First-principles data

Compound  System  Method  Remark  Result
Si(100) 2×1 with both atoms of every dimer bearing one Cl  etch step (*Si)GeCl3 + *Si-Cl → *Si-*Si + GeCl4(g), where the two that stay were already bonded before the step (GeCl4 leaving, with a neighbour's Cl; once the site has reacted with 2 Cl2; Ge in place of the reacting Si atom), surface area of 1.18 nm² per cell  RPBE//r2SCAN+rVV10  r2SCAN+rVV10 missed its lab check on barriers; includes the strain of a crowded layer  E_act relative to an intermediate state 0.04 eV; reverse barrier from an intermediate 1.47 eV; max_(i<j) (Ej − Ei) along the reaction path, including desorption 0.04 eV
methylated amorphous SiO₂ as a model for SiOCH, with 2.8 Si–CH₃ nm⁻² and 1.4 OH nm⁻²  reaction O-H* + SiMe2(tBu)(NMe2) → O-SiMe2(tBu)* + HNMe2 (SiMe2(tBu)(NMe2) = (tert-butyl)(dimethylamino)dimethylsilane), A = 1.45 nm² per cell  rev-vdW-DF2//r2SCAN+rVV10  r2SCAN+rVV10 missed its lab check on barriers; one patch of a glass that a learned potential made; the slab may have a lower form  activation barrier relative to the adsorbed state 0.59 eV; TS energy relative to separated reactants -0.23 eV
bare RuAl(110)  etch step CHF3(g) → CHF2 (on 2 Ru) + F (on 1 Al and 1 Ru) (CHF3 breaking its C-F bond), 1.00 nm² cell  r2SCAN+rVV10  not checked against measurements; a lower path may exist; r2SCAN+rVV10's magnetism here may be an artefact  Ea from the adsorbed state 1.32 eV; TS energy relative to separated reactants 1.07 eV; reverse activation energy 2.35 eV; highest overall barrier between any state and a later state on the energy profile 1.32 eV
otherwise H-passivated Si(001)-2×1 surface  reaction PH2* + H* → PH* + H2(g) (elimination from an adsorbed fragment; the group's H leaves with the other site's H) at the two atoms of one dimer (Ge-PH2 and Ge-H), A = 2.36 nm² per surface cell  HSE06-D3(BJ)//r2SCAN+rVV10  not checked against measurements; a spin crossing wasn't calculated  Ea 2.19 eV; ΔE‡_overall, largest rise from any state to a subsequent one, desorption step included 2.19 eV
clean Mo(110) surface  reaction CH3S* → CH3* + S* at a full inhibitor layer of methanethiol (bound by MeSH → CH3S* + ½ H2; 7.8 per nm²), A = 1.54 nm² per cell  optB88-vdW//r2SCAN+rVV10  r2SCAN+rVV10 missed its lab check on layers' densities and losses  Ea 0.67 eV
model native oxide of Cu: Cu₂O(100), bridging OH coverage 5.6 per nm²  reaction O-H* + Ru(chd)(CO)3 → O-Ru(CO)3(chd·H)* (Ru(chd)(CO)3 = tricarbonyl(1,3-cyclohexadiene)ruthenium), A = 1.43 nm² per cell  optB88-vdW//r2SCAN+rVV10  r2SCAN+rVV10 missed its lab check on barriers; a lower path may exist  activation barrier relative to the adsorbed state 1.46 eV; TS energy relative to separated reactants 0.66 eV
β-Si₃N₄(0001) bearing 6.0 NH₂ groups and 6.0 NH groups per nm²  reaction N-SiH(NMe2)2* + N2H4 → N-SiH(NMe2)(NHNH2)* + HNMe2 (co-reactant's ligand exchange; following N-H* + SiH(NMe2)3 → N-SiH(NMe2)2* + HNMe2; the grafted Si is bonded to one NH of the surface), A = 1.50 nm² per surface cell  RPBE//r2SCAN+rVV10  r2SCAN+rVV10 missed its lab check on barriers; a higher saddle may lie on the way  Ea from the adsorbed state 1.71 eV; transition state energy with respect to the isolated reactants 1.76 eV; Eb,rev referenced to the adsorbed products 1.63 eV; ΔE‡_overall, largest rise from any state to a subsequent one, desorption step included 1.76 eV
uncovered amorphous HfO₂ surface  etch step NF3(g) → 2 F (each on 1 Hf) + NF (on 1 O) (NF3 breaking its N-F bond), surface area of 1.19 nm² per cell  ωB97M-V//r2SCAN+rVV10  not checked against measurements; one patch of a glass that a learned potential made  Ea from the adsorbed state 0.33 eV; TS energy relative to separated reactants -0.25 eV; reverse activation energy 4.79 eV; highest overall barrier between any state and a later state on the energy profile 0.33 eV
pristine mixed-dimer-terminated InP(001)-2×4  reaction SiH4(g) → SiH3* + H* (dissociative adsorption; SiH3 goes to the P atom and H to the In atom) at the two atoms of one dimer (bare In and bare P), A = 2.77 nm² per surface cell  rev-vdW-DF2//r2SCAN+rVV10  r2SCAN+rVV10 missed its lab check on barriers  Ea from the adsorbed state 0.80 eV; transition state energy with respect to the isolated reactants 0.65 eV; reverse activation energy 1.21 eV; energetic span δE, max(Ej − Ei) with state j after state i 0.80 eV
bare Co(0001)  reaction MoCl5 → MoCl4* + Cl* (dissociative adsorption), 0.84 nm² cell  RPBE//r2SCAN+rVV10  r2SCAN+rVV10 missed its lab check on barriers; a higher saddle may lie on the way; a lower path may exist; its electronic state is in doubt; the saddle covers only a later part of the step; the saddle may be that of another motion  Ea (relative to the path's starting point) -0.12 eV; transition state energy with respect to the isolated reactants -1.86 eV; reverse activation energy 0.22 eV; energetic span δE, max(Ej − Ei) with state j after state i 0.00 eV
hydroxylated (0001) surface of α-Al₂O₃ with a bridging OH density of 15.3 nm⁻²  reaction Ru(chd)(CO)3 → Ru(chd)(CO)2* + CO (neutral ligand's displacement; chd = 1,3-cyclohexadiene), A = 1.37 nm² per surface cell  RPBE//r2SCAN+rVV10  not checked against measurements; a higher saddle may lie on the way; a lower path may exist; the saddle may be that of another motion  Ea from the adsorbed state 2.41 eV; transition state energy with respect to the isolated reactants 2.67 eV; Eb,rev referenced to the adsorbed products 0.28 eV; ΔE‡_overall, largest rise from any state to a subsequent one, desorption step included 2.67 eV
clean (100) surface of TiN  reaction [C5H9O2]* + Ru(EtCp)2 → EtCp* + [C5H9O2]Ru(EtCp)* (Ru(EtCp)2 = bis(ethylcyclopentadienyl)ruthenium) at a full inhibitor layer of pivalic acid (bound by tBuCOOH → C5H9O2* + ½ H2; 3.9 per nm²), A = 1.78 nm² per cell  r2SCAN+rVV10  not checked against measurements; from a constrained structure, not a true saddle; its electronic state is in doubt; the reference layer relaxed to a lower form  activation barrier relative to the adsorbed state 10.24 eV